r²SCAN predicts that Co2Ga3Ru (P4/mmm) has a states at the Fermi level per eV per atom of its element (Co 3d) of 0.35, a states at the Fermi level per eV per atom of its element (Ru 4d) of 0.72, a states at the Fermi level per eV per atom of its element (Ga 4s) of 0.007 and a states at the Fermi level per eV per atom of its element (Ga 4p) of 0.081.

r²SCAN predicts that In4PbSr3 (Cmcm) has a states at the Fermi level per eV per atom of its element (Sr 4d) of 0.17, a states at the Fermi level per eV per atom of its element (In 5s) of 0.035, a states at the Fermi level per eV per atom of its element (In 5p) of 0.15, a states at the Fermi level per eV per atom of its element (Pb 6s) of 0.023 and a states at the Fermi level per eV per atom of its element (Pb 6p) of 0.097.